DFT results

compound  system  functional  remark  result
aqueous cleavage of the Si-O bond of Si(OH)2-O in the ring Si(OH)2O(SiH2O)3 (a cluster model of SiO2) by H3PO4  plus 3 explicit H2O, etchant conc. 1 M, proceeding associatively  PBE0-D3(BJ)/SMD//B3LYP-D4  this method missed its lab check  reactant-complex free energy at 25 °C, referenced to the free reactants 18.1 kJ mol⁻¹; G(TS1) − G(separated reactants) for Si–O formation at 25 °C 57.9 kJ mol⁻¹; relative Gibbs energy of intermediate 1 (adduct, 25 °C, separated reactants = 0) 48.4 kJ mol⁻¹; Gibbs free energy of the second transition state (H transfer) relative to the separated reactants at 25 °C 72.0 kJ mol⁻¹; Gibbs free energy of the second intermediate (adduct) relative to the separated reactants at 25 °C 65.0 kJ mol⁻¹; relative Gibbs energy of the post-reaction complex (25 °C, separated reactants as zero) 21.3 kJ mol⁻¹
aqueous reaction Si(NH₂)₂F-NH₂ + HF₂⁻ (Si–N scission, SiN_x cluster model)  plus 3 explicit H2O, etchant conc. 1 M, proceeding associatively  DLPNO-CCSD(T)/CBS//B3LYP-D4 plus ωB97M-V/SMD solvation  this method missed its lab check  reactant-complex free energy at 25 °C, referenced to the free reactants 37.7 kJ mol⁻¹; G(TS1) − G(separated reactants) for Si–F formation at 25 °C 44.7 kJ mol⁻¹; relative Gibbs energy of intermediate 1 (adduct, 25 °C, separated reactants = 0) -34.8 kJ mol⁻¹; Gibbs free energy of the second intermediate (adduct) relative to the separated reactants at 25 °C -35.6 kJ mol⁻¹; G_rel(TS2) at 25 °C (Si–N bond rupture, isolated reactants = 0) -14.9 kJ mol⁻¹; relative Gibbs energy of the post-reaction complex (25 °C, separated reactants as zero) -68.6 kJ mol⁻¹
Si–Ge bond cleavage in Si(GeH₃)₂F-GeH₃ (a cluster model of SiGe) by F⁻ in aqueous solution  plus 3 explicit H2O, etchant conc. 1 M, proceeding associatively  ωB97M-V/C-PCM//B3LYP-D4  this method missed its lab check  reactant-complex free energy at 25 °C, referenced to the free reactants 31.2 kJ mol⁻¹; relative Gibbs energy of intermediate 1 (adduct, 25 °C, separated reactants = 0) 1.6 kJ mol⁻¹; G_rel(TS2) at 25 °C (Si–Ge bond rupture, isolated reactants = 0) 32.0 kJ mol⁻¹; G_rel of intermediate 2 after bond scission and attachment of a new group to the center (25 °C, reference: separated reactants) 26.7 kJ mol⁻¹; INT3 free energy at 25 °C referenced to infinitely separated reactants (after bond scission, with a new group on the reaction center) 33.2 kJ mol⁻¹; free energy of the H-transfer transition state TS4 relative to the isolated reactants at 25 °C 39.5 kJ mol⁻¹
HF attack on a Ge(OH)₃-OGe(OH)₃ cluster representing GeO₂ with Ge–O bond rupture in aqueous medium  plus 3 explicit H2O, etchant conc. 1 M, proceeding associatively  LC-ωPBE-D3(BJ)/SMD//B3LYP-D4  this method missed its lab check  reactant-complex free energy at 25 °C, referenced to the free reactants 11.0 kJ mol⁻¹; G(TS1) − G(separated reactants) for Ge–F formation at 25 °C 35.5 kJ mol⁻¹; relative Gibbs energy of intermediate 1 (adduct, 25 °C, separated reactants = 0) 24.9 kJ mol⁻¹; Gibbs free energy of the second intermediate (adduct) relative to the separated reactants at 25 °C 13.1 kJ mol⁻¹; ΔG(TS3, Ge–O cleavage) vs. separated reactants at 25 °C 27.7 kJ mol⁻¹; relative Gibbs energy of the post-reaction complex (25 °C, separated reactants as zero) 9.0 kJ mol⁻¹
the aqueous cleavage of the Si-O bond of Si(OH)3-OH by HO2⁻ (keeping its O-O bond)  3 further explicit waters, etchant at 1 mol/L, associative path  DLPNO-CCSD(T)/CBS//B3LYP-D4 plus ωB97M-V/SMD solvation  this method missed its lab check  reactant-complex free energy at 25 °C, referenced to the free reactants -8.3 kJ mol⁻¹; G(TS1) − G(separated reactants) for Si–O formation at 25 °C 30.1 kJ mol⁻¹; G_rel of the intermediate (adduct, 25 °C, separated reactants as reference) 9.6 kJ mol⁻¹; G_rel of transition state 2 (H transfer and Si–O bond rupture, 25 °C, zero at the isolated reactants) 51.3 kJ mol⁻¹; relative Gibbs energy of the post-reaction complex (25 °C, separated reactants as zero) 3.0 kJ mol⁻¹
aqueous Si(CH₃)₂(NH₂)-NHSiH₃ + OH⁻ reaction (Si–N cleavage, SiCN cluster model)  plus 3 explicit H2O, etchant conc. 1 M, proceeding associatively  ωB97M-V/C-PCM//B3LYP-D4  this method missed its lab check  reactant-complex free energy at 25 °C, referenced to the free reactants 38.0 kJ mol⁻¹; G(TS1) − G(separated reactants) for Si–O formation at 25 °C 74.9 kJ mol⁻¹; G_rel of the intermediate (adduct, 25 °C, separated reactants as reference) 64.7 kJ mol⁻¹; G_rel of transition state 2 (H transfer and Si–N bond rupture, 25 °C, zero at the isolated reactants) 92.1 kJ mol⁻¹; relative Gibbs energy of the post-reaction complex (25 °C, separated reactants as zero) -9.4 kJ mol⁻¹
the aqueous cleavage of the Si-C bond of Si(CH2SiH3)2(OH)-CH2SiH3 (a cluster model of SiC or SiCO) by HF  3 further explicit waters, etchant at 1 mol/L, dissociative path  ωB97M-V/SMD//B3LYP-D4  this method missed its lab check  reactant-complex free energy at 25 °C, referenced to the free reactants 19.6 kJ mol⁻¹; ΔG(TS1) vs. separated reactants (H transfer, 25 °C) 149.3 kJ mol⁻¹; G_rel of the first intermediate (uncleaved bond) at 25 °C, referenced to the free reactants 138.6 kJ mol⁻¹; G_IM2 − ΣG(isolated reactants) at 25 °C (bond-cleaved intermediate with the vacated site unoccupied) 117.5 kJ mol⁻¹; relative Gibbs energy of the post-reaction complex (25 °C, separated reactants as zero) -88.5 kJ mol⁻¹
aqueous cleavage of the Sn-O bond of Sn(OH)3-OGa(OH)2(H2O) (a cluster model of an oxide of In, Ga, Zn or Sn, such as IGZO or ITO) by H3PO4  plus 3 explicit H2O, etchant conc. 1 M, route beginning with attachment of the incoming group to the metal  LC-ωPBE-D3(BJ)/SMD//B3LYP-D4  this method missed its lab check; includes the metal's uptake of water; the metal may hold too few waters; forms with a further bridge, which can be much lower, were left out  reactant-complex free energy at 25 °C, referenced to the free reactants -36.8 kJ mol⁻¹; G(TS1) − G(separated reactants) for Sn–O formation at 25 °C -27.8 kJ mol⁻¹; G_rel of the 1st intermediate (intact bond, new metal-bound group other than H2O, T = 25 °C, referenced to separated reactants) -50.2 kJ mol⁻¹; Gibbs free energy of TS2 (2 H transfers) relative to the separated reactants at 25 °C -50.3 kJ mol⁻¹; Gibbs free energy of the second intermediate (bond intact, new non-water ligand on the metal) relative to the separated reactants at 25 °C -96.8 kJ mol⁻¹; free energy of the Sn–O bond-forming transition state TS3 relative to the isolated reactants at 25 °C -68.8 kJ mol⁻¹
HF attack on a SiF₃-OSi(OSiH₃)₃ cluster representing SiO₂ with Si–O bond rupture in aqueous medium  plus 3 explicit H2O, etchant conc. 1 M, proceeding associatively  PBE0-D3(BJ)/SMD//B3LYP-D4  this method missed its lab check  reactant-complex free energy at 25 °C, referenced to the free reactants 31.9 kJ mol⁻¹; ΔG at 25 °C from the separated reactants to the first transition state (Si–F bond formation with hydrogen transfer) 34.0 kJ mol⁻¹; relative Gibbs energy of intermediate 1 (adduct, 25 °C, separated reactants = 0) -5.6 kJ mol⁻¹; ΔG_TS2 relative to the free reactants (Si-O bond forming, T = 25 °C) 19.7 kJ mol⁻¹; Gibbs free energy of the second intermediate (adduct) relative to the separated reactants at 25 °C 15.2 kJ mol⁻¹; Gibbs free energy change for forming the third intermediate (adduct) from the isolated reactants at 25 °C 8.1 kJ mol⁻¹
Si-Cl bond scission by HF in the halogen-etched Si model cluster Si(SiH₃)₃-Cl in water  plus 3 explicit H2O, etchant conc. 1 M, proceeding associatively  r2SCAN-D4/SMD//B3LYP-D4  this method missed its lab check  reactant-complex free energy at 25 °C, referenced to the free reactants 28.4 kJ mol⁻¹; G(TS1) − G(separated reactants) for Si–F formation at 25 °C 31.7 kJ mol⁻¹; G_rel of the intermediate (adduct, 25 °C, separated reactants as reference) 18.6 kJ mol⁻¹; relative Gibbs energy of the post-reaction complex (25 °C, separated reactants as zero) -4.3 kJ mol⁻¹
aqueous etch step in which H2O, aided by the F⁻ ion, breaks the Si-O bond of the SiO₂ model cluster Si(OH)₃-OSiH₃  plus 3 explicit H2O, etchant conc. 1 M, proceeding associatively  LC-ωPBE-D3(BJ)/SMD//B3LYP-D4  this method missed its lab check  reactant-complex free energy at 25 °C, referenced to the free reactants 12.2 kJ mol⁻¹; ΔG at 25 °C from the separated reactants to the first transition state (Si–O bond formation with hydrogen transfer) 73.7 kJ mol⁻¹; G_rel of the intermediate (adduct, 25 °C, separated reactants as reference) 54.2 kJ mol⁻¹; G_rel of transition state 2 (H transfer and Si–O bond rupture, 25 °C, zero at the isolated reactants) 71.7 kJ mol⁻¹; relative Gibbs energy of the post-reaction complex (25 °C, separated reactants as zero) 20.3 kJ mol⁻¹
aqueous cleavage of the Si-O bond of Si(OH)2F-OSiH3 (a cluster model of SiO2) by water (helped by NH4⁺)  plus 3 explicit H2O, etchant conc. 1 M, proceeding associatively  PBE0-D3(BJ)/SMD//B3LYP-D4  this method missed its lab check  reactant-complex free energy at 25 °C, referenced to the free reactants 9.9 kJ mol⁻¹; G(TS1) − G(separated reactants) for Si–O formation at 25 °C 51.7 kJ mol⁻¹; relative Gibbs energy of intermediate 1 (adduct, 25 °C, separated reactants = 0) 41.7 kJ mol⁻¹; Gibbs free energy of the second intermediate (adduct) relative to the separated reactants at 25 °C 53.5 kJ mol⁻¹; Gibbs free energy change for forming the third intermediate (adduct) from the isolated reactants at 25 °C 52.7 kJ mol⁻¹; free energy of the Si–O bond-breaking transition state TS4 relative to the isolated reactants at 25 °C 60.0 kJ mol⁻¹
hydrolysis in liquid water of the Si–C linkage of a Si(OH)₃-CH₃ cluster representing a low-dielectric-constant organosilicate  in neat water with 3 additional explicit waters, associative route  r2SCAN-D4/SMD//B3LYP-D4  this method missed its lab check  reactant-complex free energy at 25 °C, referenced to the free reactants 7.3 kJ mol⁻¹; G_rel of the intermediate (adduct, 25 °C, separated reactants as reference) 101.2 kJ mol⁻¹; ΔG‡(TS2) with respect to the separated reactants for Si–C scission with H transfer at 25 °C 185.5 kJ mol⁻¹; relative Gibbs energy of the post-reaction complex (25 °C, separated reactants as zero) -81.8 kJ mol⁻¹
the aqueous oxidation of the Si-Si bond of Si(OSiH3)(SiH3)(OH)-SiH3 (a cluster model of silicon with oxygen) by H2O2  3 further explicit waters, etchant at 1 mol/L, multistep oxidation  ωB97M-V/C-PCM//B3LYP-D4  this method missed its lab check  reactant-complex free energy at 25 °C, referenced to the free reactants 27.2 kJ mol⁻¹; G_rel of the 1st TS (Si–O formation with 3-fold H transfer, 25 °C, separated reactants as reference) 81.3 kJ mol⁻¹; G_rel of the intermediate (adduct, 25 °C, separated reactants as reference) 64.3 kJ mol⁻¹; Gibbs free energy of TS2 (Si–O bond formation, Si–Si and O–O bond cleavage, 3 H transfers) relative to the separated reactants at 25 °C 98.5 kJ mol⁻¹; relative Gibbs energy of the post-reaction complex (25 °C, separated reactants as zero) -528.8 kJ mol⁻¹
aqueous cleavage of the Zn-O bond of Zn(OH)(H2O)2-OZn(OH)(H2O)2 (a cluster model of an oxide of In, Ga, Zn or Sn, such as IGZO or ITO) by NH2OH (by its O)  plus 3 explicit H2O, etchant conc. 1 M, route beginning with attachment of the incoming group to the metal  PBE0-D3(BJ)/SMD//B3LYP-D4  this method missed its lab check; includes the metal's uptake of water; the metal may hold too few waters; forms with a further bridge, which can be much lower, were left out  reactant-complex free energy at 25 °C, referenced to the free reactants -16.4 kJ mol⁻¹; G(TS1) − G(separated reactants) for Zn–O formation at 25 °C 8.2 kJ mol⁻¹; G(intermediate) − G(separated reactants) at 25 °C (bond intact, new non-aqua ligand on the metal) -19.1 kJ mol⁻¹; G_rel(TS2) at 25 °C (Zn–O bond rupture, isolated reactants = 0) 23.8 kJ mol⁻¹; relative Gibbs energy of the post-reaction complex (25 °C, separated reactants as zero) 3.9 kJ mol⁻¹
Si–O bond cleavage in SiH(OH)₂–OSiH₃ (HSQ cluster model) by HF in aqueous solution  plus 3 explicit H2O, etchant conc. 1 M, proceeding associatively  ωB97M-V/C-PCM//B3LYP-D4  this method missed its lab check  reactant-complex free energy at 25 °C, referenced to the free reactants 23.2 kJ mol⁻¹; ΔG at 25 °C from the separated reactants to the first transition state (Si–F bond formation with hydrogen transfer) 60.2 kJ mol⁻¹; relative Gibbs energy of intermediate 1 (adduct, 25 °C, separated reactants = 0) 47.5 kJ mol⁻¹; Gibbs free energy of the second intermediate (adduct) relative to the separated reactants at 25 °C 32.8 kJ mol⁻¹; relative Gibbs energy of the post-reaction complex (25 °C, separated reactants as zero) 12.3 kJ mol⁻¹